Computed values

the 180° wall between polar domains on the (21-30) plane of wurtzite Al₀.₉₅₄B₀.₀₄₆N (an IDB* with a kink every 2½ cells, whose step moves those kinks, one random arrangement of 216 sites) was studied in PBEsol on r2SCAN+rVV10 geometries (remark: not checked against measurements), where its wall energy equals 259 mJ/m². Within DFT-PBEsol, the 180° domain wall on (10-10) in wurtzite MgS (the zigzag inversion boundary IDB*) (remark: not checked against measurements) is found to have a wall energy of 80.3 mJ/m², a barrier for the whole wall to move one step of 173.1 mJ/m² and a change in polarization across the wall of 108.2 μC/cm². the 180° wall between polar domains on the (11-20) plane of wurtzite BN (the armchair inversion boundary, at +2% biaxial strain across the polar axis) was studied in HSE06 on r2SCAN+rVV10 geometries (remark: not checked against measurements), where its wall energy equals 857.2 mJ/m² and its barrier for the whole wall to move one step equals 982.8 mJ/m². the 180° wall between polar domains on the (10-10) plane of wurtzite Al₀.₅₈₃Sc₀.₄₁₇N (the zigzag inversion boundary IDB*, one random arrangement of 216 sites) was studied in LDA on r2SCAN+rVV10 geometries (remark: not checked against measurements), where its wall energy equals 157 mJ/m² and its mean barrier for the wall to move one step, held flat equals 221 mJ/m². Within LDA on r2SCAN+rVV10 geometries, the 180° domain wall on (010) in polar orthorhombic (Pca21) Hf₀.₆₂₅Zr₀.₃₇₅O₂ (with the tetragonal pattern kept and the polar layers in register, one random arrangement of 216 sites) (remark: not checked against measurements) is found to have a wall energy of 415 mJ/m² and a mean barrier for the wall to move one step, held flat (with oxygen staying in its cation tetrahedron) of 34 mJ/m². the 180° domain wall on (010) in polar orthorhombic (Pca21) Hf0.5Zr0.5O2 (with the tetragonal pattern reversed and the polar layers in register, which is locally Pbca, cations ordered in planes that alternate along b) was studied in LDA on r2SCAN+rVV10 geometries (remark: not checked against measurements), where its wall energy equals -32.3 mJ/m² and its barrier for the whole wall to move one step (with oxygen staying in its cation tetrahedron) equals 593.6 mJ/m². the 180° domain wall on (10-10) in R3c LiNbO₃ (the X wall) was studied in DFT-PBEsol (remark: not checked against measurements), where its wall energy equals 162.3 mJ/m², its barrier for the whole wall to move one step equals 18.8 mJ/m² and its change in polarization across the wall equals 160.0 μC/cm². Within r2SCAN+rVV10, the (100) boundary between ferroelectric domains with polarizations 180° apart in tetragonal BaTiO₃ (at -2.5% biaxial strain across the polar axis) (remark: not checked against measurements) is found to have a wall energy of 26.4 mJ/m², a barrier for the whole wall to move one step of 129.7 mJ/m², a field that removes the barrier for the whole wall to move at 0 K of 7.3 MV/cm, a change in polarization across the wall of 99.3 μC/cm², an expansion across the wall of 1 pm and a largest Bloch-like polar displacement in the wall of 0.000 Å. Within PBEsol on r2SCAN+rVV10 geometries, the 180° domain wall on (11-20) in R3c LiNb₀.₆₃₆Ta₀.₃₆₄O₃ (the Y wall, one random arrangement of 220 sites) (remark: not checked against measurements) is found to have a wall energy of 112 mJ/m² and a mean barrier for the wall to move one step, held flat of 26 mJ/m². the 180° wall between polar domains on the (10-10) plane of wurtzite Al₀.₈₃₃Ca₀.₀₈₃Hf₀.₀₈₃N (the zigzag inversion boundary IDB*, one random arrangement of 216 sites) was studied in PBEsol on r2SCAN+rVV10 geometries (remark: not checked against measurements), where its wall energy equals 183 mJ/m² and its mean barrier for the wall to move one step, held flat equals 366 mJ/m². the 180° domain wall on (110) in polar orthorhombic (Pca21) Zr0.75Hf0.25O2 (a twin that exchanges a and b, by the operation (b,-a,-c), cations ordered with one Hf in each 12-atom cell) was studied in DFT-r2SCAN (remark: not checked against measurements; the cell's two walls differ), where its wall energy equals 497.6 mJ/m² and its barrier for the whole wall to move one step (with oxygen staying in its cation tetrahedron) equals 62.8 mJ/m². Within r2SCAN+rVV10, the 180° wall between polar domains on the (10-10) plane of wurtzite Al₀.₉₁₇In₀.₀₈₃N (the zigzag inversion boundary IDB*, one random arrangement of 216 sites) (remark: not checked against measurements) is found to have a wall energy of 245 mJ/m² and a mean barrier for the wall to move one step, held flat of 584 mJ/m². Within PBEsol on r2SCAN+rVV10 geometries, the 180° wall between polar domains on the (10-10) plane of wurtzite Al₀.₆₆₇Ca₀.₁₆₇Si₀.₁₆₇N (the zigzag inversion boundary IDB*, one random arrangement of 216 sites) (remark: not checked against measurements; a lower form on the path isn't counted) is found to have a wall energy of 150 mJ/m² and a mean barrier for the wall to move one step, held flat of 465 mJ/m². the 180° wall between polar domains on the (31-40) plane of wurtzite InN (an IDB* with a kink every 3½ cells, whose step moves those kinks, at +2% biaxial strain across the polar axis) was studied in r2SCAN+rVV10 (remark: not checked against measurements; one structure has almost no gap), where its wall energy equals 220.9 mJ/m² and its barrier for the whole wall to move one step equals 77.2 mJ/m². the 180° domain wall on (010) in polar orthorhombic (Pca21) Zr0.944Ti0.056O2 (with the tetragonal pattern kept and the polar layers in register, one random arrangement of 216 sites) was studied in r2SCAN on r2SCAN+rVV10 geometries (remark: not checked against measurements; the walls aren't all flat), where its wall energy equals 222 mJ/m². the 180° domain wall on (010) in polar orthorhombic (Pca21) HfO₂ (with the tetragonal pattern kept and the polar layers in register, at -1% biaxial strain across the polar axis) was studied in HSE06 on r2SCAN+rVV10 geometries (remark: not checked against measurements), where its wall energy equals 410.3 mJ/m² and its barrier for the whole wall to move one step (with oxygen staying in its cation tetrahedron) equals 57.3 mJ/m².